DFT results

| Formula | Case | Method | Remark | C_Q(¹⁷O) [MHz] |
|---|---|---|---|---|
| low-density a-InGaZnO4 model with ρ = 4.75 g·cm⁻³ | O atom (bonded to 3 In and 1 Ga; 2.87 Å from the defect) at interstitial H (charge +1; as a hydroxyl; nearest metals Zn at 2.5 Å, In at 2.6 Å, Zn at 2.6 Å, In at 2.8 Å and In at 3.0 Å) | HSE06 on r2SCAN geometries | such values missed their lab check; a learned potential made the glass; the sign means little, as η is near 1 | 2.23 |
| amorphous In-Zn oxide (In:Zn = 1:3) | O atom (bonded to 2 In and 2 Zn at 2.09 to 2.17 Å), defect-free, quenched sample 1 | LAK on r2SCAN geometries | such values missed their lab check; a learned potential made the glass | 3.85 |